According to RPBE//rev-vdW-DF2, SiHCl2 adsorbed on Si/Ti-terminated Ti5Si3(0001) (remark: the same calculation in rev-vdW-DF2 missed its lab check; the program warned about an electronic state; some starts fell apart, so it may be short-lived) has an E_f [HCl(g)/SiH₄(g)/H₂(g) reference] of -2.94 eV.

At the r2SCAN+rVV10//rev-vdW-DF2 level, Mo((CH3)3CN)2(CH3NCH2)(N(CH3)2) adsorbed on Mo(110) precovered with 4.6 CN per nm² (cell cross-section 1.75 nm^2) (remark: the same calculation in rev-vdW-DF2 missed its lab check on clean surfaces; the layer rearranges into a higher form than its reference, and a lower one may exist) shows a reaction energy to form it from solid molybdenum and gaseous CH₄, NH₃ and H₂ of 9.43 eV and a ΔΔE_ads vs. clean surface (positive = weaker binding) of 2.86 eV.

At the RPBE level, a lattice vacancy in Cu (#225) (larger supercell with 256 lattice sites) (remark: the same calculation in r2SCAN missed its lab check on diffusion in compounds, but not in pure metals) shows a formation energy E_f of 1.01 eV.

At the RPBE//rev-vdW-DF2 level, Si₂ adsorbed on Al-terminated theta-CuAl₂(001) (remark: the same calculation in rev-vdW-DF2 missed its lab check; some starts fell apart, so it may be short-lived) shows a formation energy relative to SiH₄(g) and H₂(g) of -0.04 eV.